Simulation summary

Within DFT (r2SCAN), scheelite-type lithium scandium tetrafluoride is found to have a formation enthalpy of -3.90 eV per atom. Ag4TmZn (Cmc2_1) was studied in DFT (r2SCAN), where its formation enthalpy equals -0.21 eV per atom. CuGa2LiO4 (Pc) was studied in r2SCANh, where its formation enthalpy equals -1.80 eV per atom. chromium(III) fluoride (Pm-3m) was studied in r2SCAN+U, where its formation enthalpy equals -3.01 eV per atom. Experiment gives CrF3 (R-3c) a formation enthalpy of -3 eV/atom (298 K). Within DFT (PBE), barium ferrate (I4_1/amd) is found to have a formation enthalpy of -1.75 eV per atom. Within DFT (r2SCAN), Ag5Zn2Fe3O10 (C2/m) is found to have a formation enthalpy of -1.03 eV per atom. Lu2S3 (Pnma) was studied in hybrid DFT (HSE06), where its formation enthalpy equals -2.19 eV per atom. Within DFT (PBE), CaF6GaLi (P-31c) is found to have a formation enthalpy of -3.16 eV per atom. nickel metavanadate (P2_1/c) was studied in DFT (PBEsol), where its formation enthalpy equals -1.99 eV per atom. Within DFT (PBE), MgBe2F6 (I-42m) is found to have a formation enthalpy of -3.30 eV per atom. Within DFT (r2SCAN), Ag3NbTe4 (P-43m) is found to have a formation enthalpy of -0.31 eV per atom. Within r2SCAN+U, CoO8ThV2 (I-4m2) is found to have a formation enthalpy of -2.62 eV per atom. Within DFT (r2SCAN), Cs2TlSbCl6 (Fm-3m) is found to have a formation enthalpy of -1.60 eV per atom. CeFe10Mo2 (Immm) was studied in DFT (r2SCAN), where its formation enthalpy equals 0.09 eV per atom. Within r2SCAN+U, BaCo4TiO7 (F-43m) is found to have a formation enthalpy of -2.02 eV per atom. Within DFT (r2SCAN), K2NbO6Ru (R-3) is found to have a formation enthalpy of -2.07 eV per atom.